{"formula": "Mg3Mn2HgSe6", "sg": "P3m1, trigonal", "xc": "HSE06 hybrid DFT", "remark": "not the ground state", "crystal density [g/cc]": 4.416, "⟨d_NN⟩ [angstrom]": 2.585, "length of lattice vector a [angstrom]": 4.256, "unit-cell parameter c [angstrom]": 20.55, "mean bond length between the Se site and its 4 nearest neighbours [angstrom]": 2.594}
{"formula": "Hg2Mg2Se3Te", "sg": "P-4m2, tetragonal", "case": "+1.6% biaxial strain in the (100) plane, other dimensions held", "xc": "r2SCAN meta-GGA", "total energy per atom referenced to zero strain [meV atom⁻¹]": 4.719, "average in-plane stress (tensile positive) [GPa]": 1.566}
{"formula": "ordered In0.25Ga0.75Sb", "sg": "Pmm2, orthorhombic", "xc": "DFT (PBEsol)", "formation energy per atom [eV atom⁻¹]": -0.10}
{"formula": "PdAgN2", "sg": "R-3m, rhombohedral", "xc": "MACE-MPA-0 (machine-learned potential)", "remark": "without LO-TO splitting", "highest-frequency Γ mode without LO–TO splitting [cm^-1]": 531}
{"formula": "LuNbO4", "sg": "Pban", "xc": "BLYP+U", "remark": "doubtful", "hole conductivity effective mass (directional harmonic mean) [m₀]": 1.966}
{"formula": "WFe3Si2", "sg": "P4/mmm, tetragonal", "case": "+1.5% uniaxial strain along [100]", "xc": "SevenNet-0 (machine-learned potential)", "remark": "without LO-TO splitting", "highest-frequency Γ mode without LO–TO splitting [cm^-1]": 364}
{"formula": "Zn5S2SeTe2", "sg": "R3m", "case": "+0.5% uniaxial strain along [1-100]", "xc": "r2SCAN meta-GGA", "remark": "without LO-TO splitting", "highest-frequency Γ mode without LO–TO splitting [cm^-1]": 327}
{"formula": "ordered Zr1.5Ti1.5Te2", "sg": "Amm2, orthorhombic", "case": "-1% uniaxial strain along [100]", "xc": "r²SCAN+D3(BJ)", "remark": "without LO-TO splitting", "highest-frequency Γ mode without LO–TO splitting [cm^-1]": 258}
{"formula": "HfRu2Ga", "sg": "Immm, orthorhombic", "xc": "MACE-MPA-0 (machine-learned potential)", "volume [Å³/atom]": 15.4}
{"formula": "YSF", "sg": "Pnma, orthorhombic", "xc": "r2SCAN meta-GGA", "static ε_r": 11.3}
{"formula": "InSbSSe2", "sg": "P3m1, trigonal", "xc": "GW (G0W0@r²SCAN)", "calculated E_g (direct) [eV]": 0.890}
{"formula": "CuAgGe4P6", "sg": "Cm", "xc": "vdW-DF2", "density of states within about 0.4 eV of the Fermi energy [states/eV per atom]": 0.174, "mixing energy relative to CuGe2P3 and AgGe2P3 in the Imm2 structure [meV atom⁻¹]": 7.001}